## defect chalcopyrite mercury gallium telluride
HSE06 results
calculated min. direct gap: 1.47 eV

## NH₄SnI₅ (P4̄2m, tetragonal)
HSE06 results
calculated min. direct gap: 1.50 eV

## vanadium tetrafluoride (Ima2, orthorhombic)
r²SCAN+U results
calculated min. direct gap: 1.74 eV

## RbTlBr3 (C2/m)
HSE06 results
calculated min. direct gap: 2.65 eV

## CuSrSb (P6₃/mmc, hexagonal)
HSE06 results
calculated min. direct gap: 0.97 eV

## InAg₃K₂Te₄ (P4₂/mcm, tetragonal)
HSEsol results
calculated min. direct gap: 1.15 eV
calculated electronic band gap Eg with SOC included: 0.91 eV
mass per unit volume: 5.65 g/cm^3
formation energy with respect to competing phases: 18 meV atom⁻¹

## Nb3SeBr7 (P3m1)
HSE06 results
calculated min. direct gap: 1.55 eV

## NbLi₂H₇ (I4/mmm, tetragonal)
r2SCAN results
calculated min. direct gap: 2.71 eV

## CoNa₂TeO₆ (R3, rhombohedral)
r²SCAN+U results
calculated min. direct gap: 1.96 eV

## Na2MnSiO4 (Pc)
PBE results
calculated min. direct gap: 1.77 eV

## Mg₂TeI₂ (Ibam, orthorhombic)
r2SCAN results
calculated min. direct gap: 3.30 eV

## PbSnS3 (Pnma)
HSE06 results
calculated min. direct gap: 1.79 eV
experiment: band gap 1.05 eV (orthorhombic)

## AuCuCs₂Br₆ (P4₂/mnm, tetragonal)
HSE06 results
calculated min. direct gap: 0.95 eV

## SeOBr2 (P-1)
HSE06 results
calculated min. direct gap: 3.20 eV

## OsBiO₄ (C2/c, monoclinic)
HSE06 results
calculated min. direct gap: 1.59 eV
mass per unit volume: 10.03 g/cm^3

## Ag₃F₂ (C2/m, monoclinic)
HSE06 results
calculated min. direct gap: 2.92 eV
mass per unit volume: 6.96 g/cm^3